With DFT (PBE), we obtain for the (11-20) NbHfCN surface (space group R3m) (8.0 Å thin film) (remark: doubtful) a density of states within about 0.2 eV of the Fermi level of 0.430 states/eV per atom.
With DFT (PBE), we obtain for the (10-10) Co2Rh surface (space group P-3m1) (11.3 Å thin film) a density of states within about 0.2 eV of the Fermi level of 1.310 states/eV per atom, a spin polarisation near the Fermi level of -47.63 % and a largest spin moment on one atom of 1.942 μB.
With DFT (PBEsol), we obtain for a thin film exposing the (010) face of ordered Ni2Ge0.5Si0.5 (around 10 Å in thickness, indices relative to the ordered structure's axes) a density of states within about 0.2 eV of the Fermi level of 0.625 states/eV per atom.
Calculations on SnGe (space group P-3m1) with optB86b-vdW yield a density of states within about 0.2 eV of the Fermi level of 0.243 states/eV per atom.
With DFT-LDA, we obtain for a 2D sheet of ReMoS4 (space group Cm) (2-layer slab) a density of states within about 0.2 eV of the Fermi level of 0.461 states/eV per atom.
Calculations on the (11-20) surface of Si3C (space group P3m1) (5.1 Å film) with DFT (PBEsol) yield a density of states within about 0.2 eV of the Fermi level of 0.473 states/eV per atom.
With DFT (PBE), we obtain for the (001) surface of Pd3B (space group Pnma) (12.1 Å film) a density of states within about 0.2 eV of the Fermi level of 0.381 states/eV per atom.
With DFT (PBEsol), we obtain for Fe2KAs2 (space group I4/mmm) a density of states within about 0.2 eV of the Fermi level of 0.864 states/eV per atom, a spin polarisation near the Fermi level of -65.77 % and a largest spin moment on one atom of 0.931 μB.
Calculations on TaS2 (space group R-3m) with r2SCAN+rVV10 yield a density of states within about 0.2 eV of the Fermi level of 0.509 states/eV per atom.
With DFT (PBEsol), we obtain for the (100) VMnO4 surface (space group Cmmm) (12.6 Å thin film) a density of states within about 0.2 eV of the Fermi level of 0.481 states/eV per atom, a spin polarisation near the Fermi level of -40.43 % and a largest spin moment on one atom of 2.212 μB.
With DFT (PBE), we obtain for the (110) B2 AlNi surface (space group Pm-3m) (10.1 Å thin film) a density of states within about 0.2 eV of the Fermi level of 0.500 states/eV per atom.
Calculations on a sheet of SnMoS4 (space group Pmmn) (2 layers) with r2SCAN+rVV10 yield a density of states within about 0.2 eV of the Fermi level of 0.320 states/eV per atom.